Computed values

Task: estimate the r²SCAN result for Ca5Pd3 (I4/mcm, no. 140).
Answer: ε″ (interband, 3 eV) 5.9 and ε″ (interband, 5 eV) 3.1

Q: What does r²SCAN give for BiCaCsF6 (Imma, no. 74)?
A: The E_hull is 95 meV/atom, the cohesive energy (E_coh) is 4.31 eV per atom, the density ρ is 3.97 g/cm3 and the formation energy per atom including spin-orbit coupling is -3.099 eV per atom.

Task: estimate the HSE result for Br6Cs2KPu (Fm-3m, no. 225).
Answer: computed smallest direct band-gap energy Eg,dir 3.61 eV

Task: estimate the r²SCAN result for BaLa5Zn6 (Cmmm, no. 65).
Answer: number of 3d electrons per zinc atom in filled states 9.9 and occupied Zn 3d band center relative to the Fermi level -7.20 eV

Q: What does r2SCAN+U give for Fe3MgNi2O24P6Sb (P1, no. 1)?
A: The μ0M is 0.026 T.

Q: What does r²SCAN give for AmPd2 (Fd-3m, no. 227)?
A: The mean atomic volume is 19.3 Å^3/atom.

Task: estimate the r²SCAN result for Ca2Au8Sn (C2/m).
Answer: average Ca Bader charge 1.45 e, average Au Bader charge -0.40 e and average Sn Bader charge 0.31 e

Task: estimate the r2SCAN+rVV10 result for La3BiAs (Pnma).
Answer: number of 6p electrons per bismuth atom in filled states 3.7, occupied Bi 6p band center relative to the Fermi level -2.50 eV, number of 4s electrons per arsenic atom in filled states 1.4, occupied As 4s band center relative to the Fermi level -10.62 eV, number of 4p electrons per arsenic atom in filled states 3.5 and occupied As 4p band center relative to the Fermi level -2.85 eV

Q: What does r2SCAN shifted to the HSE06 gap give for O8PuSc2Tl (Cmmm, no. 65)?
A: The computed absorption edge offset above Eg is 0.33 eV, the photon energy at which the direct absorption coefficient reaches 10 μm⁻¹ is 3.15 eV, the α_direct at λ = 589 nm is 0.00 per μm and the η_max of an ideal 0.5 μm thick solar cell (direct transitions only) is 6.0 %.

Q: What does r²SCAN give for Ca2Ni6P5 (I4/mmm, no. 139)?
A: The average Ca Bader charge is 1.36 e, the average Ni Bader charge is 0.09 e and the average P Bader charge is -0.65 e.

Q: What does r2SCAN+rVV10 give for CoPtTe4 (P2/m, no. 10)?
A: The density of electronic states at εF is 0.27 per eV per atom.

Q: What does r2SCAN+rVV10 give for Ce3Cs3PbTe8 (R-3m, no. 166)?
A: The net magnetization is 0.07 μB per atom.

Q: What does r²SCAN give for CuIr2Rh (C2/m, no. 12) (remark: metallic, and in good metals electrons carry most of the heat)?
A: The Pugh's ductility index (B/G) is 1.98, the longitudinal sound velocity is 5.40 km s⁻¹, the shear wave velocity is 2.97 km s⁻¹, the mean sound speed is 3.31 km s⁻¹, the T_Debye is 413 K and the κL,min is 1.1 W m⁻¹ K⁻¹.

Task: estimate the r²SCAN result for Zr3AgZn2 (P4/mmm).
Answer: volume-normalized absorption cross section of a small nanosphere in water (400–700 nm) 17 μm²/μm³ and volume-normalized absorption cross section of a small nanosphere in water (700–1350 nm) 4.9 μm²/μm³

Q: What does r²SCAN give for B8Ba4O19Te (Cc, no. 9)?
A: The hole mass mh at 17 degrees from [101] is 9.6 mₑ, the hole mass mh at 14 degrees from [10−1] is 21 mₑ and the hole eff. mass (b direction) is 37 mₑ.

Q: What does r2SCAN+rVV10 give for C3H2AgN3O3 (P21/c)?
A: The average electron effective mass is 2.90 mₑ.